DFT results

r2SCAN molecular dynamics run on bare Pt(111) slab, one impact of a neutral 6.8 eV Xe atom, 30° off-normal incidence, aimed along a line 1.38 Å from one top-layer Pt atom and 1.69 Å from another, substrate temperature 0 K, depths relative to the highest substrate atom, negative above it (remark: one trajectory, not a mean) finished: kinetic energy of the projectile (at 1.3 fs) = 6.86 eV, kinetic energy of the projectile (at 24 fs) = 6.90 eV, kinetic energy of the projectile (at 44.4 fs) = 6.90 eV, kinetic energy of the projectile (at 65 fs) = 6.59 eV, kinetic energy of the projectile (at 86.4 fs) = 5.42 eV, kinetic energy of the projectile (at 112.7 fs) = 1.98 eV
r2SCAN molecular dynamics run on Si(100)-(2×1), with one F on each dimer atom, one impact of a neutral 15 eV Ar atom, incident along the normal, aimed at a point 0.1 Å from the highest Si atom, on a line that passes 0.59 Å from F 1.5 Å above the top and 0.10 Å from Si at the top, slab at 0 K, depths below the host's highest atom, negative above it (remark: one trajectory, not a mean) finished: kinetic energy of the projectile (at 1.3 fs) = 15.01 eV, kinetic energy of the projectile (at 8.9 fs) = 14.89 eV, kinetic energy of the projectile (at 16.7 fs) = 13.31 eV, kinetic energy of the projectile (at 23.7 fs) = 7.86 eV, kinetic energy of the projectile (at 25.8 fs) = 6.13 eV, kinetic energy of the projectile (at 40.1 fs) = 3.09 eV
r2SCAN molecular dynamics run on bare Cu(111) slab, one impact of a neutral 50 eV Ar atom, launched straight down at a 0 K slab, toward a spot 0.1 Å from the middle of the widest space between top atoms, on a line 1.36 Å from one top Cu and 1.47 Å from a second, depths counted down from the highest host atom, negative values lying above it (remark: one trajectory, not a mean) finished: kinetic energy of the projectile (at 0.8 fs) = 50.03 eV, kinetic energy of the projectile (at 5 fs) = 49.93 eV, kinetic energy of the projectile (at 9.2 fs) = 49.55 eV, kinetic energy of the projectile (at 13.4 fs) = 47.96 eV, kinetic energy of the projectile (at 17.8 fs) = 42.09 eV, kinetic energy of the projectile (at 21.6 fs) = 30.05 eV
r2SCAN molecular dynamics run on bare monoclinic HfO2(-111) slab, one impact of a neutral 25 eV Ar atom, normally incident, aimed 0.80 Å from O at depth 1.2 Å and 1.59 Å from Hf at depth 1.2 Å, substrate temperature 0 K, depths relative to the highest substrate atom, negative above it (remark: one trajectory, not a mean) finished: kinetic energy of the projectile (at 1.2 fs) = 25.03 eV, kinetic energy of the projectile (at 7.1 fs) = 25.05 eV, kinetic energy of the projectile (at 13 fs) = 24.89 eV, kinetic energy of the projectile (at 19 fs) = 23.60 eV, kinetic energy of the projectile (at 25.3 fs) = 17.29 eV, kinetic energy of the projectile (at 33.5 fs) = 4.77 eV